Simulation summary

Eu2Ni3Si5 (Ibam)
functional: GGA-PBE
shear modulus μ: 70 GPa
modulus of elasticity in tension: 173 GPa

titanium(IV) nitride (P2/c)
functional: r²SCAN
net magnetic moment μ: 0.0 μ_B/atom

NaInS2 (R-3m), start: r²SCAN
functional: G₀W₀@r2SCAN
minimum direct G0W0 band gap (r2SCAN starting point): 3.52 eV
minimum direct gap minus fundamental gap from G0W0 on top of r2SCAN: 0.24 eV

CsICl (I4/mmm)
functional: HSE
theoretical band gap: 3.1 eV

WTeO5 (P2_1)
functional: r²SCAN
net magnetic moment μ: 0.0 μ_B/atom

K3TaS4 (I-43m)
functional: GGA-PBE
ΔH_f: -1.3 eV per atom

strontium zirconium selenide (Pnma)
functional: r2SCAN+D3
ΔH_f: -1.9 eV per atom

Rb2GeCl4 (I4/mmm)
functional: r²SCAN
calculated density: 2.87 g/cm3
E_hull (compound itself excluded from the hull): 39 meV/atom
E_coh: 3.19 eV per atom

WReB (P4/mbm)
functional: r²SCAN
calculated density: 17.77 g/cm3
E_coh: 7.48 eV per atom
N(E_F): 0.47 per eV per atom

CsAgPtCl6 (F-43m)
functional: DFT-LDA
calculated density: 4.64 g/cm3

Li2IrSn (F-43m)
functional: r²SCAN
volume per atom: 15 Å^3/atom

WRe2B (Cmcm)
functional: r²SCAN
calculated density: 18.71 g/cm3
E_hull (compound itself excluded from the hull): -34 meV/atom
E_coh: 7.56 eV per atom
N(E_F): 0.43 per eV per atom

Bi2AlI5 (C2/m)
functional: r2SCAN+D4
volume per atom: 43 Å^3/atom

chromium vanadate-III
functional: r²SCAN
theoretical minimum direct energy gap: 2.20 eV

InCl (Pnma)
functional: GGA-PBE
ΔH_f: -0.9 eV per atom
experiment: InCl (P213): formation enthalpy -44.5 kcal/mol (298 K)

K2NaLaP2 (Ibam)
functional: r²SCAN
volume per atom: 33 Å^3/atom